According to PBEsol+SOC, Ti2InS4I (space group P4/mmm, no. 123) has a density of states within about 0.2 eV of the Fermi energy of 0.771 states/eV per atom.
At the CHGNet 0.3.0 (machine-learned potential) level, cubic perovskite SnCsF3 shows an arithmetic mean of the Voigt and Reuss shear moduli of 11.12 GPa, a Hill Young's modulus EH of 29.58 GPa, an elastic modulus C11 of 58.92 GPa, an elastic modulus C12 of 14.19 GPa, an elastic modulus C44 of 6.68 GPa and a polycrystalline Poisson's ratio ν (Hill average) of 0.331.